First-principles data

DFT (PBEsol) predicts that K2Si2O5 [I41/a] (+2% biaxial strain in the (110) plane) (remark: doubtful) has a hole mass (harmonic mean over directions) of 4.276 m_e.
GLLB-SC predicts that WMoS<sub>2</sub>Se<sub>2</sub> [P3m1] (under 1.5 GPa pressure) has a hole mass (harmonic mean over directions) of 0.770 m_e.
DFT (PBE) predicts that BeCd<sub>2</sub>HgTe<sub>4</sub> [Pm] ((010) plane strained biaxially by -1.5%) has a hole mass (harmonic mean over directions) of 0.162 m_e, an energy relative to the unstrained cell of 3.560 meV/atom and a mean in-plane stress, positive in tension of -1.110 GPa.
DFT (PBEsol) gives YLuO<sub>3</sub> [R32] (remark: doubtful) a hole mass (harmonic mean over directions) of 1.969 m_e.
DFT-LDA gives Ba<sub>2</sub>CaWO<sub>6</sub> [I4/m] ((110) plane strained biaxially by -4.5%) (remark: doubtful) a hole mass (harmonic mean over directions) of 2.592 m_e.
DFT-LDA predicts that Al<sub>2</sub>B<sub>2</sub>N<sub>3</sub>P [Pmm2] has a hole mass (harmonic mean over directions) of 0.693 m_e.
SCAN gives ScGaN<sub>2</sub> [P3m1] (lattice fixed to that of InGaN<sub>2</sub>) (remark: doubtful) a hole mass (harmonic mean over directions) of 0.855 m_e.
rVV10 gives rock-salt CsF [Fm-3m] a hole mass (harmonic mean over directions) of 1.847 m_e.